Calculated properties

- amorphous SiO2 with 4.1 OH per nm², reaction O-H* + SiH3(NSi2H6) → O-SiH2(NSi2H6)* + H2 (first ligand exchange), 1.45 nm² cell: rev-vdW-DF2//r²SCAN+rVV10 (remark: r2SCAN+rVV10 missed its lab check on barriers; one patch of a glass that a learned potential made) activation energy from the adsorbed state 1.45 eV, ΔE‡ measured from the infinitely separated reactants 0.78 eV, reverse reaction barrier relative to the adsorbed product state 2.13 eV, energetic span of the reaction path, desorption included (largest rise from any state to a later one) 1.45 eV
- otherwise H-terminated Si(001)-(2×1) with rebonded SB steps, reaction SiF4(g) → SiF3* + F* (dissociative adsorption) at two neighbouring rebonded atoms at a step's foot (bare Si and bare Si), lateral cell area of 4.73 nm²: HSE06-D3(BJ)//r²SCAN+rVV10 (remark: r2SCAN+rVV10 missed its lab check on barriers) activation energy from the adsorbed state 0.04 eV, ΔE‡ measured from the infinitely separated reactants 0.10 eV, barrier for the reverse reaction 2.30 eV, overall kinetic barrier (largest cumulative energy climb between any state and a later one) 0.10 eV